{"formula": "Ag3Mn3VS8", "sg": "No. 166", "case": "+0.75% biaxial strain in the (0001) plane", "xc": "HISS", "volume [Å³ per atom]": 19.0}
{"formula": "SrLaAlO4 (strontium lanthanum aluminate)", "sg": "No. 107", "xc": "r²SCAN", "remark": "doubtful", "hole effective mass (harmonic mean over directions) [m₀]": 1.767}
{"formula": "Sr2GeS3", "sg": "C2/c", "case": "on the lattice of Sr2SnS3", "xc": "GW (G₀W₀@HSE06)", "theoretical Eg [eV]": 3.57}
{"formula": "VMnFeGa", "sg": "No. 216", "case": "+3.6% uniaxial strain along [111], other dimensions held", "xc": "PBEsol+DMFT", "largest paramagnetic-state d-shell local moment at long times [μB]": 0.806, "maximum instantaneous local moment of a d shell [μB]": 2.103, "mass enhancement m*/m": 1.708}
{"formula": "YAg2Pb2", "sg": "I4/mmm", "xc": "r²SCAN", "mass per unit volume [g/cc]": 9.444, "average nearest-neighbor distance [Å]": 2.976, "cell length a [Å]": 4.362, "unit-cell parameter c [Å]": 13.29, "Pb-site bond length averaged over the 5 nearest neighbours [Å]": 2.878}
{"formula": "chalcopyrite magnesium germanium phosphide", "observed": "MgGeP2 (sphalerite, F-43m): band gap 2.0 eV", "xc": "MS2", "theoretical Eg [eV]": 1.80}
{"formula": "Cs2SnBrCl3I2", "sg": "No. 8", "xc": "LDA", "remark": "doubtful: it includes the strain energy of another functional's geometry", "E_f [eV atom⁻¹]": -1.61}
{"formula": "Mn4Co8Ge3Si", "sg": "No. 166", "xc": "PET-OMat-S (machine-learned potential)", "E_f [eV atom⁻¹]": -0.31}
{"formula": "Tl2CuNiCl6", "sg": "P-3m1", "xc": "LDA", "remark": "doubtful", "E_f [eV atom⁻¹]": -0.92}
{"formula": "ZrTi3Se12", "sg": "No. 8", "xc": "rev-vdW-DF2", "D(E) averaged from about 0.4 eV below to about 0.4 eV above EF [states/eV per atom]": 0.238}
{"formula": "Cu2CrSe4", "sg": "No. 121", "xc": "optB88-vdW", "remark": "doubtful: the gap is so narrow that the bands may be crossed or inverted", "theoretical Eg [eV]": 0.10}
{"formula": "RuP", "sg": "Pnma", "case": "at 12 GPa", "xc": "vdW-DF3-opt2", "D(E) averaged from about 0.2 eV below to about 0.2 eV above EF [states/eV per atom]": 0.511}
{"formula": "Au3Li7", "sg": "No. 12", "xc": "r²SCAN", "theoretical Eg [eV]": 0.00}
{"formula": "TiSe3", "sg": "Cmcm", "case": "+2.4% biaxial strain in the (010) plane", "xc": "rev-vdW-DF2", "volume [Å³ per atom]": 22.4}
{"formula": "CuCd2GaS4", "sg": "Pmn21", "xc": "evGW@r2SCAN", "theoretical Eg [eV]": 1.65}
{"formula": "Nb2RuIrO8", "sg": "No. 44", "case": "+1.5% biaxial strain in the (001) plane", "xc": "r²SCAN", "remark": "doubtful", "strain energy [meV atom⁻¹]": 5.706}